BiTeSe3 [No. 11] by r2SCAN+rVV10 → intermediate principal plasma energy normalized to the largest 0.58, solar absorption efficiency of a flat surface 50 %, visible light transmission (VLT) at 200 nm film thickness 0.00 %, −ε1/ε2 at 555 nm 0.00, spectral reflectance at 555 nm 49 %, reflectance contrast between polarisations at 555 nm 22 points